the gas-phase protolysis Al(CH3CH(CH3)O)(CH3)2 + HBr → Al(CH3)2Br + CH3CH(CH3)OH by collision theory for hard spheres 5 Å across (remark: not checked against measurements; no saddle was found, and the real rate may be far lower) -> base-10 logarithm of an upper limit to the limiting high-pressure rate constant k$_{∞}$ in cm³ molecule⁻¹ s⁻¹ at 100 °C -9.5, base-10 logarithm of an upper limit to the limiting high-pressure rate constant k$_{∞}$ in cm³ molecule⁻¹ s⁻¹ at 200 °C -9.4, base-10 logarithm of an upper limit to the limiting high-pressure rate constant k$_{∞}$ in cm³ molecule⁻¹ s⁻¹ at 300 °C -9.4, base-10 logarithm of an upper limit to the limiting high-pressure rate constant k$_{∞}$ in cm³ molecule⁻¹ s⁻¹ at 400 °C -9.4